Simulation summary

Ge (Fd-3m) with Te on 1.56% of the Ge sites (6.8×10²⁰ cm⁻³), periodic array of neutral dopants, at the undoped r2SCAN lattice, no spin-orbit coupling, conduction band edge taken at L | TASK on r2SCAN geometries (remark: not checked against measurements) | shift on doping of the lowest level into which the conduction band edge splits: -0.451 eV | spectral weight of the lowest level into which the conduction band edge splits: 17 % | shift on doping of the second-lowest level into which the conduction band edge splits: -0.060 eV | spectral weight of the second-lowest level into which the conduction band edge splits: 74 %
reaction Mo(CH2CHCH2)Cp(CO)2* → Mo(CH2CHCH2)(CO)2* + (Cp)* on Mo(110) precovered with 4.6 H per nm², slab area 1.75 × 10⁻¹⁴ cm² per cell | RPBE//rev-vdW-DF2 (remark: a bond is so stretched that an adsorbate may be little more than its pieces; an adsorbed state may be short-lived; DFT didn't follow the whole path) | activation barrier from the adsorbed reactant: 2.15 eV
the aqueous cleavage of the Si-O bond of Si(OSiH3)(CH3)2-OSiH3 (a cluster model of a low-k organosilicate) by water, 3 further explicit waters, in pure water, associative path | r2SCAN-D4/SMD//B3LYP-D4 (remark: this method missed its lab check) | Gibbs energy of the reactant complex relative to the separated reactants (25 °C): 22.1 kJ/mol | Gibbs energy of the first transition state relative to the separated reactants (Si-O forms, 25 °C): 122.2 kJ/mol | Gibbs energy of the first intermediate relative to the separated reactants (adduct, 25 °C): 110.7 kJ/mol | Gibbs energy of the second intermediate relative to the separated reactants (adduct, 25 °C): 118.1 kJ/mol | Gibbs energy of the product complex relative to the separated reactants (25 °C): 29.3 kJ/mol
gas-phase electron-impact dissociative ionization GaOCl + e⁻ → O⁺ + GaCl + 2e⁻ | B2GP-PLYP-D3(BJ)//ωB97X-D3(BJ) (remark: not checked against measurements) | thermochemical threshold energy at 0 K: 16.79 eV
In$_2$O$_3$ (amorphous), In atom (bonded to 5 O at 2.02 to 2.49 Å), pristine, quenched model 2 | LAK on r2SCAN geometries (remark: such values missed their lab check, which had only other elements; a learned potential made the glass) | quadrupole coupling C_Q of ¹¹⁵In: -262 MHz
Ni in Fm-3m, vacancy of Ni, in the lowest form on its migration path | PBEsol (remark: the same calculation in RPBE missed its lab check) | relaxation volume: -3.7 Å³
Pt(111), with a quarter layer of O in fcc hollows (2×2), etch step HF(g) → F (on 1 Pt) + H (on 1 O) (HF splitting its H-F bond, starting over Pt and O), periodic surface cell, 1.07 nm² in area | transition-state theory on rev-vdW-DF2//r2SCAN+rVV10 (remark: not checked against measurements; its electronic state is in doubt) | log10 of the rate of crossing the barrier in s⁻¹ (from the gas at 1 Torr, per free site, 25 °C): 1.4 | log10 of the rate of crossing the barrier in s⁻¹ (from the gas at 1 Torr, per free site, 250 °C): 2.0 | log10 of the rate of crossing the barrier in s⁻¹ (from the gas at 1 Torr, per free site, 600 °C): 2.4 | log10 of the rate constant of crossing the barrier in s⁻¹ (from the adsorbed state, 25 °C): 7.4 | log10 of the rate constant of crossing the barrier in s⁻¹ (from the adsorbed state, 250 °C): 9.3
B–O bond scission via acidic hydrolysis with H$_3$O⁺(aq) in the BF$_2$–OSi(OH)$_3$ cluster model of borosilicate glass, 3 additional explicit water molecules, 1 M etchant, associative mechanism | ωB97M-V/SMD//B3LYP-D4 (remark: this method missed its lab check; rough, as its top isn't a saddle; a lower path may exist; probably too high, as the hydronium must stay beside the bond) | gas-phase electronic part of the Gibbs energy barrier at 25 °C: 36.6 kJ/mol | continuum solvation part of the Gibbs energy barrier at 25 °C: -55.7 kJ/mol | zero-point part of the Gibbs energy barrier at 25 °C: 9.4 kJ/mol | thermal enthalpy part of the Gibbs energy barrier at 25 °C: -3.0 kJ/mol | entropic (-TΔS) part of the Gibbs energy barrier at 25 °C: 58.3 kJ/mol
added Cd atom in a-SiCN:H (H content 39 at.%), E$_F$ at midgap | PBEsol on r2SCAN geometries (remark: not checked against measurements; the glass is a bond-switching model; no lower charge was tried) | most stable charge state: 0.00 e
tetragonal BaTiO$_3$(001) film (space group P4mm) between two short-circuited SrO-terminated SrRuO$_3$(001) electrodes, film: 17 cation layers, termination: TiO$_2$, biaxial strain: -0.6%, electrodes: SrRuO$_3$ (cubic perovskite) strained to the film, model: abrupt single-domain | PBEsol on r2SCAN+rVV10 geometries (remark: the same calculation in r2SCAN+rVV10 missed its lab check; sensitive to spin; a band edge may be pinned at the Fermi level; includes any change in the interface's bonding) | change in the electron barrier on polarization switching (pointing away from the electrode minus toward it): 0.80 eV
α-cristobalite SiO$_2$(101) slab with single (Q3) silanols at a coverage of 4.9 nm⁻², Hf atom (in C13H17HfO; bonded to O and 10 C, and to O of the surface) of the adsorbed product of the step O-H* + Hf(MeCp)2Me(OMe) → O-Hf(MeCp)2(OMe)* + CH4, surface concentration Γ = 0.61 nm⁻² | PBEsol ΔSCF on r2SCAN+rVV10 geometries (remark: not checked against measurements; the product may have lower forms; less sure for a transition metal in a compound) | core-level Hf 4f7/2 binding-energy shift (relative to Hf bonded to O and 11 C in gaseous Hf(MeCp)2Me(OMe)): 0.97 eV
vapor-phase CH$_3$OH addition to WOCl$_4$ producing W(CH$_3$O)(OH)Cl$_4$ | ωB97M-V//ωB97X-D3(BJ) (remark: not checked against measurements) | reaction enthalpy at 298 K: -30.1 kJ/mol | Gibbs energy of reaction at 100 °C and 1 bar: 26.0 kJ/mol | Gibbs energy of reaction at 200 °C and 1 bar: 41.3 kJ/mol | Gibbs energy of reaction at 300 °C and 1 bar: 56.4 kJ/mol | Gibbs energy of reaction at 400 °C and 1 bar: 71.2 kJ/mol